Computed values

reaction Rh(hfac)(CO)2* → Rh(CO)2* + hfac* on Rh(111) precovered with 7.6 O per nm², 1.57 nm² cell, hfac: hexafluoroacetylacetonate; harmonic transition-state theory on RPBE//rev-vdW-DF2 (remark: the layer has a lower arrangement that the search missed; the barrier may be too high, as the path starts above the reactants' lowest state; the layer rearranges into a higher form than its reference, and a lower one may exist; the search may have missed a lower arrangement of the layer; may be too fast, as any rise to the separated fragments isn't counted); log10 of the reaction probability per collision from the gas (300 °C, if the layer doesn't block it) -36.1
the reaction Mo(N(CH3)2)4* → Mo(N(CH3)2)3* + N(CH3)2* on Mo(321) precovered with 10.8 O per nm², 1.67 nm² cell; harmonic transition-state theory on rev-vdW-DF2 (remark: this method missed its lab check on clean surfaces' barriers; the barrier may be far too high, as the path may not begin at the reactant's lowest pose; the layer rearranges into a higher form than its reference, and a lower one may exist; may be too fast, as any rise to the separated fragments isn't counted); log10 of the reaction probability per collision from the gas (300 °C, if the layer doesn't block it) 0.0
CH3CH2OH* → CH3CH2O* + H* on Ru(0001) already carrying 5.9 × 10¹⁴ CH3/cm², periodic surface cell of 1.02 square nanometres; harmonic transition-state theory on rev-vdW-DF2 (remark: this method missed its lab check on clean surfaces' barriers; any barrier to entering the layer is left out); log10 of the reaction probability per collision from the gas (300 °C, if the layer doesn't block it) -4.4
Al(C2H5)3* ⟶ Al(C2H5)2* + C2H5* on Al/Ni-terminated NiAl(110) with a prior C2H5 areal density of 3.2 per nm², periodic surface cell of 0.94 square nanometres; harmonic transition-state theory on rev-vdW-DF2 (remark: this method missed its lab check on clean surfaces' barriers; the saddle has no imaginary mode on a rigid slab; any barrier to entering the layer is left out; may be too fast, as any rise to the separated fragments isn't counted); log10 of the reaction probability per collision from the gas (300 °C, if the layer doesn't block it) -0.3
hydrogen loss from adsorbed SiH3Cl (SiH3Cl* → SiH2Cl* + H*) on the Si-terminated C54-TiSi2(111) slab carrying 3.7 preadsorbed N(CH3)2/nm², periodic surface cell of 1.36 square nanometres; harmonic transition-state theory on r2SCAN+rVV10//rev-vdW-DF2 (remark: the same calculation in rev-vdW-DF2 missed its lab check on clean surfaces' barriers; any barrier to entering the layer is left out; no saddle, as the path falls straight to the products); log10 of the reaction probability per collision from the gas (300 °C, if the layer doesn't block it) -2.2
the reaction Co(CH2CHCH2)(CO)3* → Co(CO)3* + CH2CHCH2* on Si-terminated CoSi2(111) precovered with 5.4 CH3 per nm², 1.49 nm² cell; harmonic transition-state theory on optB88-vdW//rev-vdW-DF2 (remark: the same calculation in rev-vdW-DF2 missed its lab check on clean surfaces' barriers; the barrier may be far too high, as the path may not begin at the reactant's lowest pose; the surface itself rearranges; a lower path may have been missed; may be too fast, as any rise to the separated fragments isn't counted); log10 of the reaction probability per collision from the gas (300 °C, if the layer doesn't block it) -5.2
reaction HI* → H* + I* on Ir(111) precovered with 1.9 (MeCp) per nm², periodic surface cell of 1.61 square nanometres; harmonic transition-state theory on optB88-vdW//rev-vdW-DF2 (remark: the same calculation in rev-vdW-DF2 missed its lab check on clean surfaces' barriers; any barrier to entering the layer is left out; the saddle is mainly another motion than the bond's breaking); log10 of the reaction probability per collision from the gas (300 °C, if the layer doesn't block it) -0.1
reaction SiH3Cl* → SiH2Cl* + H* on Si-terminated PtSi(011) (axes b < a < c) precovered with 4.4 PF3 per nm², periodic surface cell of 1.58 square nanometres; harmonic transition-state theory on r2SCAN+rVV10//rev-vdW-DF2 (remark: the same calculation in rev-vdW-DF2 missed its lab check on clean surfaces' barriers; the layer has a lower arrangement that the search missed; counts from the reactant's rearranged layer; the search may have missed a lower arrangement of the layer; any barrier to entering the layer is left out); log10 of the reaction probability per collision from the gas (300 °C, if the layer doesn't block it) -1.1